{"formula": "InP", "sg": "F-43m", "case": "Si on In's site at the perfect screw dislocation, Burgers vector 1/2⟨110⟩, line along ⟨110⟩, core structure: glide set, reconstructed with a double period, one defect per 16.7 Å of line", "xc": "DFT (r2SCAN)", "remark": "this method missed its lab check in Si", "segregation energy to the dislocation for charge state +1, sign chosen so that positive means attraction [eV]": 0.21}
{"formula": "quartz-type GeO2", "case": "hafnium substituting for germanium (HfGe), net magnetization 1 μB (q = +1), 0 μB (q = 0)", "xc": "HISS + one-dimensional multiphonon theory with HSE06 coupling", "remark": "from an extrapolated curve; near or past the s-wave limit, so it only shows fast capture; such values missed their lab check badly, and real capture can be far faster", "hole capture cross section by direct multiphonon emission at 300 K for the defect in charge state 0 [cm²]": 1.4e-15}
{"formula": "a-InGaZnO (In:Ga:Zn = 4:2:3)", "case": "Zn atom (bonded to 4 O; 3.70 Å from the defect) at an O vacancy holding one H (charge -1; as H on metal; the missing O was bonded to 1 In, 1 Ga and 2 Zn; nearest metals Zn at 1.6 Å, Ga at 1.7 Å, Zn at 2.0 Å, In at 2.6 Å and Zn at 3.2 Å)", "xc": "DFT (r2SCAN)", "remark": "not checked against measurements; a learned potential made the glass; it may ionize in a larger cell; metals trap two of the electrons, and in HSE06 such forms are almost never as stable as charge +1; without the cell's charged background, about 0.2 eV higher per unit of positive charge; with the core hole its sign may differ", "initial-state Zn 1s core-level shift (CLS) from the mean Zn binding energy in the defect-free film [eV]": 0.10, "initial-state ΔBE(Zn 1s) vs. the same atom without the defect [eV]": -0.03}
{"formula": "non-crystalline In-Zn oxide of metal composition In:Zn = 2:1", "case": "O atom (bonded to 3 In and 1 Zn; 2.79 Å from the defect) at an O vacancy holding two H (charge 0; as two H on metals; the missing O was bonded to 4 In; nearest metals In at 1.9 Å, In at 2.1 Å, In at 2.4 Å, In at 2.6 Å and In at 3.4 Å)", "xc": "DFT (r2SCAN)", "remark": "not checked against measurements; a learned potential made the glass; with the core hole its sign may differ", "initial-state O 1s core-level shift (CLS) from the mean O binding energy in the defect-free film [eV]": 0.21, "initial-state ΔBE(O 1s) vs. the same atom without the defect [eV]": 0.06}